Calculations on TlSrCl3 [Pnma, no. 62] with r2SCAN yield a volumetric mass density of 4.10 g/cm³, a ΔE vs. competing phases of 28 meV atom⁻¹ and a cohesion energy of 3.72 eV atom⁻¹.
With r2SCAN, we obtain for BaNd2S4 [Pnma, no. 62] a volumetric mass density of 4.75 g/cm³ and a ΔE vs. competing phases of -33 meV atom⁻¹. As measured, it has a density of 4.83 g/cm³ (CaFe2O4 type, X-ray density).
With r2SCAN, we obtain for Cu24PdTi4Mo3Se32 [I-42m, no. 121] a volumetric mass density of 5.48 g/cm³, a ΔE vs. competing phases of 15 meV atom⁻¹, a cohesion energy of 3.85 eV atom⁻¹ and an electronic DOS g(EF) of 0.22 per eV per atom.
Calculations on Ti3CSe [Cmcm] with PBEsol yield a volumetric mass density of 5.81 g/cm³, a ΔE vs. competing phases of -34 meV atom⁻¹ and an electronic DOS g(EF) of 0.51 per eV per atom.
Calculations on SbSe2 [C2/m, no. 12] with r2SCAN+rVV10 yield a volumetric mass density of 5.27 g/cm³, a ΔE vs. competing phases of 25 meV atom⁻¹ and a cohesion energy of 2.95 eV atom⁻¹.
With r2SCAN+U, we obtain for BaSm2CoO5 [Immm, no. 71] a volumetric mass density of 7.31 g/cm³ and a ΔE vs. competing phases of -30 meV atom⁻¹.
With r2SCAN+rVV10, we obtain for Sc6SbSe5 [C2/m, no. 12] a volumetric mass density of 5.19 g/cm³, a ΔE vs. competing phases of 39 meV atom⁻¹, a cohesion energy of 5.17 eV atom⁻¹ and an electronic DOS g(EF) of 0.54 per eV per atom.
With r2SCAN, we obtain for In28Ga3AsO48 [P-1, no. 2] a volumetric mass density of 6.93 g/cm³, a ΔE vs. competing phases of 33 meV atom⁻¹ and a cohesion energy of 4.51 eV atom⁻¹.
With r2SCAN, we obtain for 9R-BaRuO3 [R-3m] a volumetric mass density of 6.89 g/cm³, a ΔE vs. competing phases of -25 meV atom⁻¹, a cohesion energy of 5.41 eV atom⁻¹ and an electronic DOS g(EF) of 0.19 per eV per atom.
With r2SCAN+rVV10, we obtain for CdAlSbTe [R3m] a volumetric mass density of 5.09 g/cm³, a ΔE vs. competing phases of 15 meV atom⁻¹ and a cohesion energy of 2.94 eV atom⁻¹.
With r2SCAN, we obtain for La2Pt3GaSi4 [Ibam, no. 72] a volumetric mass density of 9.46 g/cm³, a ΔE vs. competing phases of 10 meV atom⁻¹, a cohesion energy of 5.70 eV atom⁻¹ and an electronic DOS g(EF) of 0.21 per eV per atom.
Calculations on V4GaC3 [P63/mmc] with PBEsol yield a volumetric mass density of 6.33 g/cm³, a ΔE vs. competing phases of -4 meV atom⁻¹ and an electronic DOS g(EF) of 0.32 per eV per atom.